- Li2CrVO4 in P2/m: r2SCAN+U shifted to the HSE06 gap static index of refraction (electronic only) 2.07, high-frequency dielectric constant 4.29, refractive index at 589 nm 2.15, birefringence Δn at long wavelengths 0.281, birefringence at 589 nm 0.394, optical absorption edge at 1 μm⁻¹ (direct transitions only) 3.05 eV
- MgTaNbO6 in P21212: r2SCAN shifted to the HSE06 gap optical absorption edge at 1 μm⁻¹ (direct transitions only) 5.39 eV, computed excess of the optical onset over the energy gap 0.05 eV, optical absorption edge at 10 μm⁻¹ (direct transitions only) 5.46 eV, direct absorption coefficient at 589 nm 0.00 per μm, ideal solar cell efficiency η (thickness L = 0.5 μm, direct absorption) 0.0 %
- Sr2Pd4In3 in Cmce, no. 64: DFT-r2SCAN real part of the relative permittivity at 633 nm -8.4, imaginary part of the dielectric function at 633 nm 12
- Ca2Mn2As2N in I4/mmm, no. 139: DFT-r2SCAN N-site V_zz -3.76 ×10²¹ V/m², EFG asymmetry (N) 0.00, magnitude of e²qQ/h at the N site 1.86 MHz, highest-frequency N NQR line 1.39 MHz
- CaSnO3 in C2/c, no. 15: DFT-r2SCAN mean Bader atomic volume of calcium 12.0 Å³, mean Bader atomic volume of tin 9.6 Å³, mean Bader atomic volume of oxygen 13.7 Å³
- BaIrCu2 in R3m: DFT-r2SCAN bulk resistivity times mean free path along the axis where the product is largest 69.1 ×10⁻¹⁶ Ω m²
- ZrMnRhIr in F-43m, no. 216: r2SCAN + SOC spin-only magnetisation 0.91 T
- SrZn2Al4 in Cmmm, no. 65: DFT-r2SCAN Sr-site V_zz 1.38 ×10²¹ V/m², EFG asymmetry (Sr) 0.61, magnitude of e²qQ/h at the Sr site 10.2 MHz, highest-frequency Sr NQR line 1.64 MHz, Zn-site V_zz -1.09 ×10²¹ V/m², EFG asymmetry (Zn) 0.62
- LaY(PO4)2 in P-3m1, no. 164: r2SCAN + SOC SOC-induced valence-band spin splitting 0.00 meV, k-linear spin-splitting coefficient of the valence band 0.00 eV Å, CB spin splitting 0.00 meV, conduction band spin splitting parameter α_c 0.00 eV Å
- LaTi2Ga4 in I4/mmm, no. 139: DFT-r2SCAN highest spin moment in any atom-centred sphere 0.97 μB
- LiLaMo2O8 in I-4: DFT-HSE06 computed min. direct gap 5.00 eV, computed band gap including spin-orbit coupling 4.98 eV
- NaCl-type RhH: r2SCAN + SOC Rh orbital magnetic moment (spin quantization axis along a) 0.034 μB
- K2BaCeF8 in I-4m2, no. 119: DFT-r2SCAN ab-plane hole mass 9.2 m₀, hole mass parallel to the c-axis 17 m₀
- ZrBrCl2 in Amm2, no. 38: r2SCAN+rVV10 hole effective mass along a 0.081 m₀
- Ag4MgO6 in R-3m: DFT-r2SCAN computed electronic band gap 0.13 eV
- K2SnCl2F4 in I4/mmm, no. 139, Mössbauer hyperfine parameters of 119Sn: DFT-r2SCAN isomer shift at Sn nuclei (CaSnO3 or SnO2 standard) 0.03 mm/s, quadrupole splitting (QS) at the Sn site -0.30 mm/s, Sn-site V_zz 3.66 ×10²¹ V/m², EFG asymmetry (Sn) 0.00